Computed values

| formula | symmetry | case | experimental value | theory | remark | result |
|---|---|---|---|---|---|---|
| In2SbSe5 | Pm | - | - | r2SCAN+rVV10 | - | density 5.64 g/cm³; energy above competing phases 25 meV/atom; cohesive energy 3.19 eV/atom; states at Fermi level 0.07 per eV per atom |
| NbCoPd4 | P4/nmm | - | - | r²SCAN | - | density 10.89 g/cm³; energy above competing phases 76 meV/atom; cohesive energy 4.84 eV/atom; states at Fermi level 0.60 per eV per atom |
| Bi12Rh3Fe | R-3 | double counting: fixed, bands: r2scan, kelvin: 600 | - | r2SCAN+DMFT at 600 K with a fixed double counting | - | magnetic ions' share of the states at the poorer edge of the gap by DMFT, taken as 0 if there is no gap or a wide band sets it 0.00 % |
| MoTiC2 | P6_3/mmc | - | - | r²SCAN | - | formation energy -0.6 eV/atom |
| LiCuS | F-43m | - | - | r2SCAN+rVV10 | - | shear modulus 46 GPa; Young's modulus 114 GPa |
| Sc9B | R-3m | - | - | r²SCAN | - | density 3.06 g/cm³; energy above competing phases 9 meV/atom; cohesive energy 4.37 eV/atom; states at Fermi level 0.75 per eV per atom |
| Nb2Zn2Se5 | P3 | - | - | r2SCAN+rVV10 | the magnetic order is undecided | net magnetic moment 0.1 μB/atom |
| gray antimony (Sb) | - | (01-12) surface | Sb (R-3m): work function 4.55 eV (polycrystal, preferred literature value) | r2SCAN+D4 | - | work function 4.2 eV |
| SrCaMoO5 | Pna21 | - | - | r²SCAN | - | density 4.85 g/cm³; energy above competing phases 61 meV/atom; cohesive energy 5.79 eV/atom |
| Bi2PN | P1 | - | - | r2SCAN+rVV10 | - | density 7.86 g/cm³; energy above competing phases 69 meV/atom; cohesive energy 3.48 eV/atom; states at Fermi level 0.06 per eV per atom |
| K3VO4 (potassium orthovanadate) | I-42m | (101) surface | - | r²SCAN | - | ionization energy 4.1 eV |
| VNbSb4 | Cm | double counting: fixed, bands: pbesol, kelvin: 600 | - | PBEsol+DMFT at 600 K with a fixed double counting, paramagnetic | - | paramagnet's gap by DMFT 0.0 eV; mass enhancement by DMFT 1.21; electronic heat capacity coefficient γ by DMFT, per formula unit 2.7 mJ/(mol K²); paramagnet's largest lasting local moment along one axis by DMFT 0.17 μB; largest instantaneous local moment along one axis by DMFT 1.96 μB |
| V3W5Cu2 | P4mm | - | - | r²SCAN | - | volume 14 Å³/atom |
| In2Ta2O5 | P21/c | no spin | - | r²SCAN | - | formation energy -2.3 eV/atom |
| HfMgN2 | I4_1/amd | - | - | r²SCAN | - | shear modulus 158 GPa; Young's modulus 377 GPa |
| Ba3Sb2P4 | P2_1/m | - | - | r²SCAN | - | density 4.24 g/cm³; energy above competing phases 112 meV/atom; cohesive energy 3.61 eV/atom; states at Fermi level 0.33 per eV per atom |
| InCdSbTe | R3m | - | - | r2SCAN+rVV10 | - | shear modulus 18 GPa; Young's modulus 47 GPa |
| ZrFe5O8 | R3m | - | - | r²SCAN | - | net magnetic moment 0.9 μB/atom |
| HfAsTe | Immm | - | - | r2SCAN+rVV10 | - | shear modulus 68 GPa; Young's modulus 165 GPa |
| RuSc2FeTe6 | F222 | - | - | r2SCAN+rVV10 | - | volume 27 Å³/atom |
| ZrNi2Te3 | P2_1/m | - | - | the RPA on a reaction (on r2SCAN's orbitals) | - | energy given off on taking up solid S by the RPA 1.49 eV per S atom |
| Al4Mo3VTi8 | Pmm2 | - | - | r²SCAN | - | bulk modulus 142 GPa |
| Bi5Ti3Cs | P6/mmm | - | - | r²SCAN | - | formation energy -0.4 eV/atom |
| TcMg6O8 | Fm-3m | - | - | r²SCAN | - | shear modulus 104 GPa; Young's modulus 251 GPa |